DFT results

At the r2SCAN meta-GGA level, tetragonal LiMn₃P₂ (P4̄m2, tetragonal) shows an energy of formation of -0.58 eV/atom.
According to r²SCAN+rVV10, monoclinic Gd(OH)Se (P2₁/m, monoclinic) has a computed band gap of 2.47 eV.
According to r²SCAN+rVV10, tetragonal HfWTe (P4/nmm, tetragonal) has a density of 12.53 g/cm³, an energy above competing phases of 238 meV/atom, a cohesive energy of 6.19 eV/atom and a states at Fermi level of 0.26 per eV per atom.
According to r2SCAN meta-GGA, Sr3CaHfO6 (R-3c) has a net moment of 0.00 μB/atom.
According to r²SCAN+rVV10, orthorhombic PbBiTh₄N₄ (Cmmm, orthorhombic) has a density of 9.98 g/cm³, an energy above competing phases of -5 meV/atom, a cohesive energy of 6.69 eV/atom and a states at Fermi level of 0.25 per eV per atom.
At the r²SCAN+U level, orthorhombic RbKMnAl₄O₉ (Cmcm, orthorhombic) shows an energy of formation of -2.86 eV/atom.
At the r²SCAN+rVV10 level, BaSi2O2N2 (Cmc21) shows a shear modulus of 50 GPa and a Young's modulus of 131 GPa.
According to HSE06 hybrid DFT, orthorhombic barium nickel fluoride (Cmc2₁, orthorhombic) has a computed least direct gap of 6.23 eV and a density of 5.06 g/cm³.
At the r2SCAN meta-GGA level, Ti3Co2H10 (I4/mmm) shows a density of 4.66 g/cm³, an energy above competing phases of 80 meV/atom, a cohesive energy of 3.37 eV/atom and a states at Fermi level of 0.29 per eV per atom.
At the DFT (PBE) level, Cs4I2O9 (P-6m2) (no spin) shows a density of 4.50 g/cm³ and a cohesive energy of 3.20 eV/atom.
At the DFT (PBE) level, monoclinic BaNiMn₂O₆ (C2/m, monoclinic) shows a density of 4.89 g/cm³, an energy above competing phases of 11 meV/atom and a cohesive energy of 5.15 eV/atom.
At the HSE06 hybrid DFT level, monoclinic Li₇Si₂O₆(AsO₄) (Cm, monoclinic) shows a computed least direct gap of 6.71 eV.